Calculated properties

Hf3SbS8 [R-3m, no. 166] | r2SCAN+rVV10 | optical absorption per unit volume of a small spherical particle in water between 400 and 700 nm 7.5 μm²/μm³ | optical absorption per unit volume of a small spherical particle in water between 700 and 1350 nm 1.3 μm²/μm³